First-principles data

Calculations on the reaction cyclo[C(CHCH)CHCHCHCH]* + O* → cyclo[C(CHC)CHCHCHCH]* + OH* on Ru(0001) with rev-vdW-DF2 (remark: this method missed its lab check) yield an activation barrier from the separately adsorbed reactants of 1.45 eV.
Calculations on the surface step (CH3)3CN* + O* → CH3C(CH2)(CH3)N* + OH* on the (111) face of molybdenum with RPBE//rev-vdW-DF2 yield an activation barrier from the separately adsorbed reactants of 1.02 eV.